r2SCAN run on (12-1)-oriented monoclinic Cu2ZnSiTe2S2 surface (C2) finished: specific surface energy = 0.40 J/m^2
r2SCAN run on ZnGeTeO6 (P-31c), (11-20) surface finished: specific surface energy = 1.03 J/m^2
r²SCAN+rVV10 run on KAgSn3 (I4mm), (112) surface finished: specific surface energy = 0.53 J/m^2
r²SCAN+rVV10 run on BaZnAsF (P4/nmm), (101) surface finished: specific surface energy = 0.73 J/m^2
r²SCAN+rVV10 run on (210)-oriented tetragonal Tl2CdBr2Cl2 surface (I4/mmm) finished: specific surface energy = 0.28 J/m^2
r2SCAN run on ZrFe4Al8 (I4/mmm), (111) surface finished: specific surface energy = 1.91 J/m^2
r2SCAN run on (110)-oriented orthorhombic Cd4Zn11CrSe16 surface (I222) finished: specific surface energy = 0.39 J/m^2
r2SCAN run on ZnTe (F-43m), (110) surface finished: specific surface energy = 0.32 J/m^2 [expt.: surface energy = 0.56 J/m² ((110) face, fracture energy, fracture experiments)]
r2SCAN run on (101)-oriented orthorhombic La4O4SeS2 surface (Amm2) finished: specific surface energy = 0.72 J/m^2
r²SCAN+rVV10 run on (100)-oriented orthorhombic La5Pb2Sb surface (Pbam) finished: specific surface energy = 0.97 J/m^2
r2SCAN run on orthorhombic Cs2(NO2)(NO3) (Ima2), (010) surface plane finished: specific surface energy = 0.15 J/m^2
r²SCAN+rVV10 run on rock-salt SnSe (Fm-3m), (110) surface finished: specific surface energy = 0.36 J/m^2